RPBE//r2SCAN+rVV10 run on α-quartz SiO2(0001) with 9.7 F per nm², etch step (*O)SiF3 + CF4(g) → *OCF3 + SiF4(g) (CF4 breaking the last Si-O back bond; once the site has reacted with 1 HF), 1.44 nm² cell (remark: not checked against measurements) finished: E_ads = E(surface + reactant) − E(surface) − E(reactant) = 0.11 eV, reaction energy from separated reactants to separated products = -0.03 eV, ΔE_rxn from isolated reactants to adsorbed products (before desorption) = 0.08 eV, energy required to desorb the volatile reaction product = -0.10 eV